Simulation summary

We ran PET-MAD-S 1.6 (machine-learned potential) on In₄GaAs₃N₂ (space group #12) (remark: doubtful: the cell and its end members may not have kept one structure) and found that its energy of mixing from In4GaN5 and In4GaAs5 in the I4/m structure is 191.7 meV/atom. We ran PET-MAD-S 1.6 (machine-learned potential) on In₄GaAs₄N (space group #87) (remark: doubtful: the cell and its end members may not have kept one structure) and found that its energy of mixing from In4GaN5 and In4GaAs5 in the I4/m structure is 95.75 meV/atom.